{"compound": "Cr8MgGa", "space_group": "P-1", "method": "MACE-MPA-0 (machine-learned potential)", "formation energy [eV/atom]": 0.17}
{"compound": "InGa2Al2Sb5", "space_group": "I-4m2", "method": "r²SCAN", "D_calc [g cm⁻³]": 5.024, "mean nearest-neighbor separation [Å]": 2.686, "unit cell dimension a [Å]": 4.409, "unit cell dimension c [Å]": 31.19, "mean bond length between the Sb site and its 4 nearest neighbours [Å]": 2.701}